Compound & Space group & Theory & Pt–F nearest-neighbor distance [Å] & Ag–F nearest-neighbor distance [Å] \\
\hline
Ag2PtF8 & No. 12 & DFT-r2SCAN & 1.94 & 2.04 \\